Within r2SCAN meta-GGA, Fe2RuIrSr2Ge4 [C222] is found to have an E_form of -0.43 eV atom⁻¹.

Within DFT (PBEsol), Rb2YScS4 [P-3m1] is found to have a lowest q = 0 optical phonon frequency ν_opt (minus sign if imaginary) of 53.24 cm-1, a ⟨ε∞⟩ of 5.444, a directionally averaged long-wavelength refractive index of 2.333 and a ne − no of -0.293.

Si3As4 [P63/m] was studied in r2SCAN meta-GGA, where its lowest q = 0 optical phonon frequency ν_opt (minus sign if imaginary) equals -119.5 cm-1.

Within r2SCAN meta-GGA, strontium zirconium oxide (Sr6ZrO8) [Fm-3m] (uniaxial strain ∥ [111]: +3%) is found to have an E_strain of 6.943 meV atom⁻¹ and a uniaxial stress σ (positive in tension) of 4.316 GPa.

Within LAK, scandium sulfide (Sc3S2) [R-3m] (uniaxial strain ∥ [0001]: +2.4%) is found to have a calculated VBM–CBM gap of 0.00 eV.

Ru4La2Si3GeN2 [Amm2] was studied in PET-OMat-S (machine-learned potential), where its largest normal-mode wavenumber at the simulation cell's Brillouin-zone center equals 927.9 cm-1.

Within r2SCAN meta-GGA, tin tantalum niobium oxide (SnTaNbO6) [Cm] ((001)-plane biaxial strain: +1%) is found to have an atomic volume of 14.9 Å3/atom.

gold rhodium sulfide (AuRhS2) [R-3m] was studied in DFT (PBEsol) (remark: without LO-TO splitting), where its highest phonon wavenumber at q = 0 (without LO–TO splitting) equals 443 cm-1.

Within DFT (PBEsol), aluminum indium tungsten oxide (AlInWO6) [P312] ((10-10)-plane biaxial strain: +2%) is found to have an E_strain of 10.23 meV atom⁻¹ and an average in-plane normal stress (+ tensile, − compressive) of 7.627 GPa.

Within HISS, Cd2AsCl [I-42d] is found to have an atomic volume of 29.3 Å3/atom.

cubic boron monophosphide (uniaxial strain ∥ [001]: -2.4%) was studied in r2SCAN meta-GGA, where its calculated VBM–CBM gap equals 0.94 eV. Experiment gives unstrained BP (adamantine, F-43m) a band gap of 2.0 eV (300 K).

NbPt2Ge3 [Pm] was studied in HSE06 hybrid DFT, where its calculated VBM–CBM gap equals 0.00 eV.

Within HISS, intermetallic Pt6MgAl [Fm-3m] is found to have an atomic volume of 14.7 Å3/atom.

Fe2Pd4CuPt [Cmmm] (at 12 GPa) was studied in DFT (PBEsol), where its lowest q = 0 optical phonon frequency ν_opt (minus sign if imaginary) equals 64.29 cm-1.

cesium potassium telluride (CsKTe) [F-43m] was studied in PBEsol+SOC, where its effective mass of electrons equals 0.31 m0.

Sr2OIBr [Ima2] was studied in WC, where its enthalpy of mixing ΔH_mix from the Ibam end members Sr2OI2 and Sr2OBr2 equals 9.859 meV atom⁻¹.

SnSi6C7 [I-4m2] was studied in r2SCAN meta-GGA (remark: doubtful), where its hole eff. mass (directional harmonic avg.) equals 0.613 m0.

LaCO [C2/m] was studied in MACE-MPA-0+D3(BJ) (machine-learned potential), where its atomic volume equals 17.2 Å3/atom.

Within SOGGA, W2RuC2N [Amm2] is found to have a density of states N(E) averaged over approximately EF ± 0.2 eV of 0.293 states/eV per atom.

indium telluride (In2Te) [C2/m] ((001)-plane biaxial strain: -4.5%) was studied in DFT (PBEsol), where its mass density equals 6.865 g/cm^3, its average nearest-neighbor distance ⟨dNN⟩ equals 2.946 Å, its d_min(In–first shell) equals 2.931 Å, its d_max from In to its first coordination shell equals 3.668 Å and its lattice strain perpendicular to the (001) planes equals 7.411 %. Experiment gives unstrained In2Te (phase not stated) a density of 6.47 g/cm³.

Within r2SCAN meta-GGA, zinc-blende CdSe [F-43m] (-1.6% uniaxial strain along [111]) is found to have a unit cell dimension a of 6.126 Å, a mass density of 5.530 g/cm^3, an average nearest-neighbor distance ⟨dNN⟩ of 2.648 Å, a d_min(Se–first shell) of 2.648 Å, a d_max from Se to its first coordination shell of 2.655 Å and an avg. transverse strain εT of 0.500 %. As measured, unstrained CdSe (sphalerite, F-43m) has a density of 5.674 g/cm³. As measured, unstrained CdSe (zincblende, F-43m) has a = 6.078 Å (300 K).

Li2SiSSe2 [Imm2] was studied in TPSS, where its effective mass of electrons equals 0.44 m0.

Hf2CCd [R3m] was studied in r2SCAN meta-GGA, where its density of states N(E) averaged over approximately EF ± 0.2 eV equals 0.490 states/eV per atom, its average electron speed at the Fermi level equals 4.156 10⁵ m/s, its intraband plasma frequency ωp (isotropic average) equals 4.071 eV, its intraband plasma frequency ωp (E ∥ ab) equals 4.729 eV, its c-axis Drude plasma frequency equals 2.232 eV and its bulk resistivity × MFP, directional mean equals 15.90 10⁻¹⁶ Ω m².

molybdenum silicide (MoSi) [Cmcm] was studied in HSE12, where its calculated VBM–CBM gap equals 0.00 eV.